First-principles data

With HSEsol, we obtain for a (11$\bar{2}$0)-oriented ordered Ba$_{0.5}$Ca$_{0.5}$F surface (No. 166) (10.9 Å thick film) a workfunction of 2.16 eV.

Calculations on a (110)-oriented MoNi$_2$Zn surface (No. 123) (11.1 Å thick film) with r2SCAN+rVV10 yield a workfunction of 4.54 eV.

Calculations on a (11$\bar{2}$0)-oriented Sr$_3$Ni$_3$Ga$_4$ surface (No. 160) (15.4 Å thick film) with r²SCAN yield a workfunction of 2.94 eV.

With HSE, we obtain for a (001)-oriented Ba$_3$Pd$_4$Zn$_4$ surface (No. 217) (7.9 Å thick film) a workfunction of 3.57 eV.

Calculations on a (110) film of Ir5CoAl4 (about 8 Å thick) with r²SCAN yield a workfunction of 5.05 eV.

Calculations on a (10$\bar{1}$0)-oriented Mg$_2$Tl surface (No. 189) (14.1 Å thick film) with GGA-PBEsol yield a workfunction of 3.87 eV.

Calculations on the (100) surface of InPd4Sb3 (Imm2) (8.1 Å film) with DFT-LDA yield a workfunction of 4.74 eV.

Calculations on a (001)-oriented Sc$_4$BBi$_2$ surface (No. 139) (15.0 Å thick film) with GGA-PBEsol yield a workfunction of 3.07 eV.

Calculations on a (10$\bar{1}$0)-oriented PtCu$_4$Ga surface (No. 164) (14.4 Å thick film) with GGA-PBEsol yield a workfunction of 4.89 eV.

Calculations on a (110) film of SrCaPtAu (about 8 Å thick, with Ag for the outermost Au) with DFT-LDA (remark: doubtful: the k-mesh, or the interpolation on it, may be too coarse) yield a workfunction of 2.67 eV.

Calculations on the (10-10) surface of In2AlN3 (P-3m1) (13.6 Å film) with mTASK yield a workfunction of 4.81 eV.

Calculations on a (001) surface slab of Rh$_2$Ni$_3$ (~13 Å thick ({110} of the parent cubic lattice), outermost Ni replaced by Cu) with vdW-DF-cx (remark: doubtful) yield a workfunction of 4.57 eV.

With vdW-DF2, we obtain for a neutral indium-on-selenium antisite (site 2 of 3) in a sheet of In$_8$Te$_2$Se$_3$S$_3$ (supercell of 32 atoms) (remark: doubtful) a workfunction of 4.52 eV.

With HSE, we obtain for a (11$\bar{2}$0)-oriented Hf$_4$InGaN$_2$ surface (No. 187) (4.8 Å thick film) a workfunction of 3.55 eV.

With HSE12s, we obtain for a freestanding sheet of Hf$_2$TaSSe$_5$ (remark: doubtful) a workfunction of 4.96 eV.

Calculations on a freestanding sheet of Cu$_2$MoCl$_6$ (No. 146) (thickness of 2 layers) with vdW-DF2 yield a workfunction of 5.90 eV.

Calculations on a (110)-oriented VSnO$_4$ surface (No. 109) (13.9 Å thick film) with r²SCAN yield a workfunction of 5.62 eV.

Calculations on a (11$\bar{2}$0)-oriented HfZrPd$_4$In$_2$ surface (No. 187) (8.9 Å thick film) with HSE yield a workfunction of 4.27 eV.

With HSE03, we obtain for a (110)-oriented L21 TiFe$_2$Si surface (9.9 Å thick film) a workfunction of 4.16 eV.

With BEEF-vdW, we obtain for a (010)-oriented In$_2$Au$_2$Sn surface (No. 11) (7.1 Å thick film) a workfunction of 4.47 eV.

Calculations on a (100)-oriented CaMnRuGe$_2$ surface (No. 119) (6.0 Å thick film) with r²SCAN yield a workfunction of 4.03 eV.

Calculations on a (010)-oriented CaAuIn$_2$ surface (No. 63) (10.8 Å thick film) with vdW-DF-cx yield a workfunction of 2.77 eV.

Calculations on a (10$\bar{1}$0)-oriented BaCa$_6$ surface (No. 148) (9.5 Å thick film) with optB86b-vdW yield a workfunction of 2.80 eV.

With r2SCAN+SOC, we obtain for the (100) surface of UOS (P4/nmm) (3.7 Å film) (remark: doubtful) a workfunction of 4.45 eV.